Calculated properties

We ran DFT (PBEsol) on Cs2NaLaBr2Cl4 [I4/mmm, #139] and found that its density is 3.537 g/cm³, its mean distance to the nearest neighbour is 2.976 Å, its lattice constant a is 7.706 Å, its lattice constant c is 11.53 Å, its mean distance from Cl to its 2 nearest neighbours is 2.724 Å and its mean distance from Br to its 2 nearest neighbours is 2.883 Å.
When a sheet of TiMnS4 [P2/m] (1 layer) is calculated with HSE12s, the largest spin moment on one atom is 3.640 μB.